r²SCAN+rVV10 predicts that Ge substituting for B (Ge_B) (site 1 of 6) in orthorhombic B₈N₃P₄As (Pmm2) (1 of 32 replaced) has a net spin magnetization integrated over the cell of 1 Bohr magnetons and a largest single-site spin moment (m_max) of 0.169 Bohr magnetons.
r²SCAN+D3(BJ)-ATM predicts that the neutral C vacancy (V_C) in tetragonal RbCuC₂ (P4₂/mmc) (32-atom supercell) has a net spin magnetization integrated over the cell of 2 Bohr magnetons and a largest single-site spin moment (m_max) of 1.045 Bohr magnetons.
DFT-PBEsol predicts that Ba substituting for Rb in RbTlS (R3m) (1 in 12) (remark: doubtful: the moment doesn't fit the electron count, so bands are partly filled on this k-mesh) has a net spin magnetization integrated over the cell of 0.750 Bohr magnetons and a largest single-site spin moment (m_max) of 0.044 Bohr magnetons.
rVV10 gives B substituting for P (B_P) (site 4 of 4) in β-zinc diphosphide (1 of 16 replaced) (remark: doubtful: the moment doesn't fit the electron count, so bands are partly filled on this k-mesh) a net spin magnetization integrated over the cell of 0.664 Bohr magnetons and a largest single-site spin moment (m_max) of 0.115 Bohr magnetons.
DFT-r2SCAN gives Ga substituting for W (Ga_W) in scheelite-type barium tungstate (1 of 8 replaced) a net spin magnetization integrated over the cell of 3 Bohr magnetons and a largest single-site spin moment (m_max) of 0.637 Bohr magnetons.
r²SCAN+rVV10 gives Mg substituting for Cu (Mg_Cu) in rhombohedral Ba₂CuO₂F (R-3m) (1 of 7 replaced) a net spin magnetization integrated over the cell of 1 Bohr magnetons and a largest single-site spin moment (m_max) of 0.049 Bohr magnetons.
AM05 predicts that Ga substituting for Ta (Ga_Ta) in M-type yttrium tantalate (1 of 4 replaced) has a net spin magnetization integrated over the cell of 2 Bohr magnetons and a largest single-site spin moment (m_max) of 0.491 Bohr magnetons.
HLE17 predicts that the neutral N vacancy (V_N) in orthorhombic Al₄NP₂As (Pmm2) (32-atom supercell) has a net spin magnetization integrated over the cell of 0.992 Bohr magnetons and a largest single-site spin moment (m_max) of 0.079 Bohr magnetons.
r²SCAN+rVV10 predicts that triclinic Cu₂As₂ClF₉ (P1) (dopants on mutually distant sites) (remark: not the ground state) has a net spin magnetization integrated over the cell of 4 Bohr magnetons, a largest single-site spin moment (m_max) of 0.787 Bohr magnetons and an energy change ΔE on forming the pair from isolated defects of -0.109 eV.
B3LYP predicts that the neutral Ba vacancy (V_Ba) in orthorhombic BaMg₂S₃ (Immm) (30-atom supercell) (remark: doubtful) has a net spin magnetization integrated over the cell of 2 Bohr magnetons.
DFT-r2SCAN predicts that a neutral Ru antisite on the Sr site (Ru_Sr) in rhombohedral Sr₂ScRuO₆ (R-3) (30-atom supercell) (remark: not the ground state; doubtful) has a net spin magnetization integrated over the cell of 7 Bohr magnetons.
DFT-PBEsol gives the neutral Ca vacancy (V_Ca) in a sheet of Ca₂MnBr₆ (27-atom supercell) a net spin magnetization integrated over the cell of 13 Bohr magnetons and a largest single-site spin moment (m_max) of 4.403 Bohr magnetons.